PtRuNi2Si4 (Pm) (-0.8% biaxial strain in the (001) plane) was studied in DFT (r2SCAN), where its density of states within about 0.2 eV of the Fermi level equals 0.262 states/eV per atom, its energy relative to the unstrained cell equals 1.708 meV/atom and its mean in-plane stress, positive in tension equals -2.562 GPa.
Within DFT (PBEsol), ordered Ge0.25Si0.75 (No. 160) is found to have a theoretical smallest direct gap of 1.077 eV.
Hf3TiVN5 (No. 44) was studied in DFT (PBE) (remark: doubtful), where its volume equals 10.8 Å³/atom.
Within DFT (PBEsol), Ru2FeNi (C2/m) (+2.4% biaxial strain in the (001) plane, other dimensions held) is found to have a density of states within about 0.2 eV of the Fermi level of 1.237 states/eV per atom, a mean Fermi velocity of 3.354 10⁵ m/s, a spin polarisation near the Fermi level of -6.97 %, a largest spin moment on one atom of 2.280 μB and a mean in-plane stress, positive in tension of 12.57 GPa.
Within MACE-MPA-0 (machine-learned potential), Ta2NbVC3 (No. 160) (at p = 5 GPa) is found to have a volume of 11.6 Å³/atom.
Within PET-OMat-S (machine-learned potential), AlScGa6N8 (No. 12) is found to have a volume of 9.9 Å³/atom.
Within DFT (PBEsol), Sn7Si5 (No. 156) ((0001)-plane biaxial strain: -1%) is found to have a volume of 27.9 Å³/atom.
Pb2Sn2TeSSe2 (No. 123) ((100)-plane biaxial strain: +0.75%) was studied in PET-OMat-S (machine-learned potential), where its volume equals 29.9 Å³/atom.
Within DFT (r2SCAN), gallium antimonide (No. 225) (remark: doubtful: it includes the strain energy of another functional's geometry) is found to have an energy relative to the P4/nmm structure of -200.6 meV/atom.
HfZr2TiSi4 (No. 25) (at p = 9 GPa) was studied in DFT (PBEsol), where its density of states within about 0.2 eV of the Fermi level equals 0.467 states/eV per atom.
Within DFT (PBE), Fe13Sn3 (No. 221) (at p = 10 GPa) is found to have a density of states within about 0.4 eV of the Fermi level of 0.888 states/eV per atom, a spin polarisation near the Fermi level of -16.04 % and a largest spin moment on one atom of 2.556 μB.
A 2D sheet of zirconium disulfide (uniaxial Δa/a_0 = +1%, with a the shortest lattice vector) was studied in DFT (PBEsol), where its theoretical smallest direct gap equals 1.570 eV.